First-principles data

At the r2SCAN+rVV10 level, β-BaO2H2(001) covered by 3C-Ag(111) (remark: this method failed a lab check: work of separation) shows a W_sep of 0.542 J/m².
According to r2SCAN+rVV10, cubic SiGe(110) covered by tetragonal Pt2Si(112), coincidence cell 2 (remark: this method failed a lab check: work of separation) has a W_sep of 2.39 J/m².
At the r2SCAN+rVV10 level, monoclinic Ga2Se3(010) covered by bixbyite Gd2O3(110) shows a W_sep of 1.39 J/m², a shortest nearest-neighbour distance across the interface of 1.84 Å and an interface dipole of -2.29 eV.
According to r2SCAN+rVV10, wurtzite-stannite Cu2MgSiS4(110) covered by body-centered cubic Ta(110) (remark: this method failed a lab check: work of separation) has a W_sep of 2.31 J/m².